Calculated properties

1. the reaction Ir(C2H4)2(acac)* → Ir(C2H4)(acac)* + C2H4* on Ir(211) precovered with 7.7 NH per nm², 1.82 nm² cell, acac: acetylacetonate: r²SCAN+rVV10//rev-vdW-DF2 (remark: the same calculation in rev-vdW-DF2 missed its lab check on clean surfaces' barriers; the barrier may be far too high, as the path may not begin at the reactant's lowest pose) activation barrier from the adsorbed reactant 0.78 eV
2. dissociation of adsorbed Si(CH3)3(N(C(CH3)(NCH3))(CH3)) into adsorbed Si(CH3)2(N(C(CH3)(NCH3))(CH3)) and adsorbed CH3 on Ni(111): rev-vdW-DF2 (remark: this method missed its lab check) activation barrier from the adsorbed reactant 0.80 eV, energy of the transition state relative to the gas-phase reactant -0.68 eV
3. fragmentation of surface-bound Mo(NH2)(PF3)2 into surface-bound Mo(NH2)(PF3) and PF3 on the (001) face of beta-Mo2N terminated by molybdenum and nitrogen: r²SCAN+rVV10//rev-vdW-DF2 (remark: the same calculation in rev-vdW-DF2 missed its lab check; an earlier saddle may be higher; only an estimate, as no saddle converged) activation barrier from the adsorbed reactant 0.33 eV
4. splitting of surface-bound Si3H8 into adsorbed SiH3SiHSiH3 and one hydrogen adatom on the silicon-terminated (110) face of Mo3Si precovered with 14.8 fluorine atoms per square nanometer, 1.35 nm² of surface per periodic cell: RPBE//rev-vdW-DF2 (remark: the surface itself rearranges; the layer rearranges into a lower form than its reference; it may split as it lands; counts from the reactant's rearranged layer; may include a further rebuilding of the surface; the reactant is unbound in this method, so this means little) activation barrier from the adsorbed reactant 2.23 eV
5. CCC* → C2* + C* on O-precovered Ru(10-15) (14.8 O/nm²), 1.35 nm² of surface per periodic cell: RPBE//rev-vdW-DF2 (remark: the surface itself rearranges; the layer rearranges into a higher form than its reference, and a lower one may exist; the search may have missed a lower arrangement of the layer; only an estimate, as no saddle converged) activation barrier from the adsorbed reactant 0.58 eV, reverse activation barrier from the separately adsorbed products 0.45 eV, energy of the transition state less that on the clean surface, both relative to the gas 2.95 eV
6. reaction Hf(N(CH3)2)4(NH2)* → Hf(HN(CH3)2)(N(CH3)2)3(NH)* on Hf/N-terminated HfN(100): RPBE//rev-vdW-DF2 activation barrier from the adsorbed reactant 1.23 eV
7. decomposition of *Mo(C6H6)(CO)3 to *Mo(C6H6)(CO)2 and *CO on C6H6-modified Mo(110) (C6H6 coverage 1.7 nm⁻²), 1.75 nm² of surface per periodic cell: optB88-vdW//rev-vdW-DF2 (remark: the same calculation in rev-vdW-DF2 missed its lab check on clean surfaces' barriers; the barrier may be too high, as the path starts above the reactants' lowest state) activation barrier from the adsorbed reactant 0.68 eV, energy of the transition state relative to the gas-phase reactant -4.50 eV
8. cleavage of CCCHC(CF)O* into CCCHC(C)O* and F* on the Al/Cu-terminated (101) surface of θ-phase CuAl2: rev-vdW-DF2 (remark: this method missed its lab check; the surface itself rearranges) activation barrier from the adsorbed reactant 0.69 eV
9. H2O2* dissociation to OOH* and H* on the Rh(111) surface with 1.9 preadsorbed EtCp ligands per nm², 1.57 nm² of surface per periodic cell: optB88-vdW//rev-vdW-DF2 (remark: the same calculation in rev-vdW-DF2 missed its lab check on clean surfaces' barriers; a reactant or product has no intact minimum) activation barrier from the adsorbed reactant 0.52 eV
10. the reaction SiIOC(CH3)(CHC(CH3)(O))* → acac* + SiI* on Ni/Si-terminated NiSi(010) (axes b < a < c), acac: acetylacetonate: optB88-vdW//rev-vdW-DF2 (remark: the same calculation in rev-vdW-DF2 missed its lab check) activation barrier from the adsorbed reactant 0.02 eV
11. Si3H8(ads) → SiH3SiHSiH3(ads) + H(ads) on WSi2(112) (tetragonal, Si termination, F precoverage 14.5 nm⁻²), 1.24 nm² of surface per periodic cell: r²SCAN+rVV10//rev-vdW-DF2 (remark: the same calculation in rev-vdW-DF2 missed its lab check on clean surfaces' barriers; the surface itself rearranges; the layer rearranges into a lower form than its reference; the layer has a lower arrangement that the search missed; counts from the reactant's rearranged layer; the top may be too high, as its layer is in a higher form than the reactant's; may include a further rebuilding of the surface) activation barrier from the adsorbed reactant 0.56 eV
12. Al(C2H5)–aminoalkoxide bond scission, Al(C2H5)(dmap)* → Al(C2H5)* + dmap*, on the aluminum-terminated Ni2Al3(10-11) surface, dmap: 1-dimethylamino-2-propoxide: rev-vdW-DF2 (remark: this method missed its lab check; DFT didn't follow the whole path) activation barrier from the adsorbed reactant 0.80 eV
13. H2* → 2 H* on Al/Ir-terminated IrAl(110) at 4.9 I nm⁻² precoverage, 1.02 nm² of surface per periodic cell: rev-vdW-DF2 (remark: this method missed its lab check on clean surfaces' barriers; it may split as it lands) activation barrier from the adsorbed reactant 1.08 eV
14. HF* → F* + H* bond scission on Si-terminated NbSi2 (10-12) pre-covered with 16.3 F nm⁻², 1.53 nm² of surface per periodic cell: rev-vdW-DF2 (remark: this method missed its lab check on clean surfaces' barriers; the surface itself rearranges; the layer has a lower arrangement that the search missed; the barrier may be too high, as the path starts above the reactants' lowest state; the layer rearranges into a higher form than its reference, and a lower one may exist; may include a further rebuilding of the surface) activation barrier from the adsorbed reactant 1.20 eV
15. the reaction Ni(CH2CHCH2)(Cp)* → Ni(Cp)* + CH2CHCH2* on Ni-terminated δ-Ni2Si(100) (axes b < a < c) precovered with 2.9 N(CH3)2 per nm², 1.05 nm² cell: rev-vdW-DF2 (remark: this method missed its lab check on clean surfaces' barriers; the layer rearranges into a higher form than its reference, and a lower one may exist; an adsorbate's ring lies on the surface, and has nearly left its metal; the surface itself rearranges) activation barrier from the adsorbed reactant 0.76 eV
16. SiClF* → SiCl* + F* on Si-terminated HfSi(210) (b < c < a): r²SCAN+rVV10//rev-vdW-DF2 (remark: the same calculation in rev-vdW-DF2 missed its lab check) activation barrier from the adsorbed reactant 0.61 eV
17. bond scission step c-[CH(SiI2)CHCHCHCH]* → c-[CH(SiI)CHCHCHCH]* + I* on the Sc/Si termination of ScSi(010) (lattice constants c < a < b): rev-vdW-DF2 (remark: this method missed its lab check; only an estimate, as no saddle converged) activation barrier from the adsorbed reactant 0.15 eV
18. the reaction Al(acac)(CH3)2* → Al(CH3)2* + acac* on Pt(111), acac: acetylacetonate: RPBE//rev-vdW-DF2 (remark: a bond is so stretched that an adsorbate may be little more than its pieces; a reactant or product has no intact minimum; further bonds break past the saddle; the reactant is unbound in this method, so this means little) activation barrier from the adsorbed reactant 0.43 eV
19. reaction Al(C2H5)* → Al* + C2H5* on Al-terminated D023-ZrAl3(110): r²SCAN+rVV10//rev-vdW-DF2 (remark: the same calculation in rev-vdW-DF2 missed its lab check) activation barrier from the adsorbed reactant 0.85 eV
20. *AlHI → *AlH + *I on NiAl(100) (Al-terminated): rev-vdW-DF2 (remark: this method missed its lab check) activation barrier from the adsorbed reactant 0.11 eV
21. reaction Si3H8* → SiH3SiH2* + SiH3* on Si-terminated TaSi2(10-12) precovered with 7.9 CH3O per nm², 1.53 nm² of surface per periodic cell: optB88-vdW//rev-vdW-DF2 (remark: the same calculation in rev-vdW-DF2 missed its lab check on clean surfaces' barriers; the surface itself rearranges; the layer rearranges into a lower form than its reference; an adsorbed state may be short-lived; it may split as it lands; the layer has a lower arrangement that the search missed; counts from the reactant's rearranged layer; the top may be too high, as its layer is in a higher form than the reactant's; the search may have missed a lower arrangement of the layer; may include a further rebuilding of the surface; getting through the layer probably has a higher barrier; only an estimate, as no saddle converged) activation barrier from the adsorbed reactant 1.82 eV
22. reaction Al(Me-amd)Cl* → AlCl* + Me-amd* on Al/Cu-terminated η2-CuAl(001) (axes b < c < a), Me-amd: N,N'-dimethylacetamidinate: r²SCAN+rVV10//rev-vdW-DF2 (remark: the same calculation in rev-vdW-DF2 missed its lab check; the saddle has no imaginary mode on a rigid slab) activation barrier from the adsorbed reactant 1.12 eV
23. surface dissociation step CCOH* + * → CCO* + H* on Al/Ru-terminated RuAl(110): optB88-vdW//rev-vdW-DF2 (remark: the same calculation in rev-vdW-DF2 missed its lab check) activation barrier from the adsorbed reactant 0.89 eV
24. reaction Co(acac)3* → Co(CH3C(O)CHC(CH2)O)(acac)2* + H* on Si-terminated CoSi2(111) precovered with 4.0 CH3 per nm², 1.49 nm² cell, acac: acetylacetonate: optB88-vdW//rev-vdW-DF2 (remark: the same calculation in rev-vdW-DF2 missed its lab check on clean surfaces' barriers) activation barrier from the adsorbed reactant 1.44 eV, energy of the transition state relative to the gas-phase reactant 0.38 eV